First-principles data

r2SCAN meta-GGA run on β-nickelous oxalate, copper dopant on a nickel site (Cu_Ni), 1 out of 4 (remark: not the ground state; doubtful) finished: cell length a = 5.261 Å, b-axis lattice constant = 5.053 Å, unit cell dimension c = 6.050 Å, doped-site bond distance d_avg, averaged over the 6 nearest neighbours = 2.123 Å, change in cell volume per atom = 2.469 %